Task: estimate the HSE06 result for V_N near the interface of SiO2 and Si3N4, with SiO2 on top (within a-Si3N4, 6.2 Å beyond interface 2, first shell of 3 Si) (remark: one site in one model; one charge is only metastable; the glass itself may hold the carrier; not converged with the cell's size; this method missed its lab check).
Answer: thermodynamic transition level ε(-3/-4) relative to the valence band maximum of amorphous Si3N4 4.45 eV, depth of the (-3/-4) defect level below the conduction band edge of amorphous Si3N4 -0.01 eV, thermodynamic transition level ε(-3/-4) relative to the valence band maximum of amorphous SiO2 6.79 eV and depth of the (-3/-4) defect level below the conduction band edge of amorphous SiO2 0.68 eV